NpYK₂O₆ in Fm-3m / r²SCAN shifted to the HSE06 gap / lowest photon energy with direct absorption coefficient α_dir ≥ 10 μm⁻¹ 4.01 eV / optical absorption coefficient for vertical transitions at a wavelength of 589 nm 0.00 per μm / ideal solar cell efficiency η (thickness L = 0.5 μm, direct absorption) 0.2 %
PaScBr₆ in C2/m / DFT-HSE06 / calculated band gap 1.09 eV
RuNiNb₆ in Pm-3 / DFT-r2SCAN / intensity reflection coefficient at 450 nm 65 % / intensity reflection coefficient at 550 nm 66 % / intensity reflection coefficient at 633 nm 68 % / intensity reflection coefficient at 650 nm 68 %
orthorhombic silicon diphosphide in Pnma / r²SCAN+rVV10 shifted to the HSE06 gap / calculated onset–gap separation (E_onset − E_gap) 0.28 eV / lowest photon energy with direct absorption coefficient α_dir ≥ 10 μm⁻¹ 3.16 eV / optical absorption coefficient for vertical transitions at a wavelength of 589 nm 0.41 per μm / ideal solar cell efficiency η (thickness L = 0.5 μm, direct absorption) 15.5 %
Ca4NF5 in Immm / r²SCAN + spin-orbit coupling / spin-splitting energy ΔE (VB) 0.00 meV / α (VB spin splitting) 0.00 eV Å / spin-splitting energy ΔE (CB) 0.00 meV / SOC-induced spin-splitting parameter α (conduction band) 0.00 eV Å
GaBiSe₃ in Ama2 / r²SCAN shifted to the HSE06 gap + spin-orbit coupling / calculated onset–gap separation (E_onset − E_gap) 0.24 eV / lowest photon energy with direct absorption coefficient α_dir ≥ 10 μm⁻¹ 2.04 eV / optical absorption coefficient for vertical transitions at a wavelength of 589 nm 14 per μm / ideal solar cell efficiency η (thickness L = 0.5 μm, direct absorption) 24.1 %
Ta₂CrSe₆ in C2/m / r²SCAN+rVV10 / free-carrier plasma frequency 2.89 eV / r.m.s. Fermi speed 5.32 ×10⁵ m/s / ρ0λ product 32.1 ×10⁻¹⁶ Ω m² / smallest principal plasma frequency 0.85 eV / maximum plasma frequency 4.25 eV / resistivity scaling figure of merit ρλ for the best axis 15.2 ×10⁻¹⁶ Ω m²
Cr₂BaSe₄ in Pmmn / r²SCAN+rVV10 / band gap pressure coefficient 8.1 meV/GPa / calculated derivative of the band gap with respect to ln V -0.43 eV / calculated hydrostatic deformation potential of the lowest direct gap (dE/d ln V) 0.17 eV / slope of ln(magnetic moment) vs. ln(volume) 0.40 / bulk modulus (K) 52.8 GPa
Pu7O12 in R-3 / r²SCAN+U / worst-axis resistivity scaling figure of merit ρ0 × λ 187 ×10⁻¹⁶ Ω m² / spin polarization P of the electric current 100 %
Fe₃AsN in I4/mcm / DFT-r2SCAN / EFG Vzz (As) -8.08 ×10²¹ V/m² / asymmetry parameter of the electric field gradient at As 0.00 / abs(CQ) for As 60.7 MHz / highest As NQR frequency 30.4 MHz / EFG Vzz (N) 1.37 ×10²¹ V/m² / asymmetry parameter of the electric field gradient at N 0.00
GeNb₄Se₈ in P6₃/mmc / DFT-r2SCAN / bare Drude plasma energy 1.34 eV / minimum unscreened ħω_p over polarizations 0.80 eV / energy of the lowest plasmon mode 0.90 eV / transparency bandwidth above the plasmon resonance 0.00 eV / solar absorptivity of the opaque material 64 % / daylight transmittance of a 10 nm film 41 %
Cd₂Fr₃Cl₇ in I4/mmm / r²SCAN+rVV10 shifted to the HSE06 gap / RI at 589 nm (polarization ⊥ c) 1.79 / refractive index at 589 nm for light polarized along c 1.80
Y₄SiAs₂S in P2/m / DFT-r2SCAN / interband part of Im ε(ω) at a photon energy of 0.5 eV 17 / interband part of Im ε(ω) at a photon energy of 0.75 eV 18 / interband part of Im ε(ω) at a photon energy of 1 eV 14 / interband part of Im ε(ω) at a photon energy of 1.25 eV 12 / interband part of Im ε(ω) at a photon energy of 1.5 eV 10 / interband part of Im ε(ω) at a photon energy of 2 eV 9.2
ZrInNiSe₃ in Cmcm / DFT-HSE06 / calculated smallest valence-to-conduction band separation at the same k-point 0.51 eV
C₂₄H₂₀N₄ in I-42m / DFT-HSE06 / calculated smallest valence-to-conduction band separation at the same k-point 3.95 eV / calculated band gap with SOC 3.90 eV
RbSr₄B₃O₉ in Ama2 / r²SCAN shifted to the HSE06 gap / lowest photon energy with direct absorption coefficient α_dir ≥ 1 μm⁻¹ 6.94 eV / calculated onset–gap separation (E_onset − E_gap) 0.83 eV / lowest photon energy with direct absorption coefficient α_dir ≥ 10 μm⁻¹ 7.64 eV / optical absorption coefficient for vertical transitions at a wavelength of 589 nm 0.00 per μm / ideal solar cell efficiency η (thickness L = 0.5 μm, direct absorption) 0.0 %